According to LAK on r²SCAN geometries, niobium-doped P6₃mc ZnO with 1.39% substitution on the zinc sublattice (5.9×10²⁰ dopant atoms/cm³) (neutral dopant superlattice, lattice fixed at the undoped r2SCAN value, C_s site, without SOC) (remark: not checked against measurements; another form is close in energy, and other methods may prefer it) has a band centre of the lowest spin-minority Nb d band within the conduction band, measured from the valence band maximum of 3.44 eV, a minimum energy of the lowest spin-minority Nb d level in the CB, measured from the valence band maximum of 3.32 eV, a maximum energy of the lowest minority-spin Nb d-like conduction-band resonance above E_VBM of 3.52 eV, a filling of the lowest minority-spin Nb d level in the conduction band of 0.0 % and a share on Nb of the lowest minority-spin Nb d level in the conduction band of 69 %.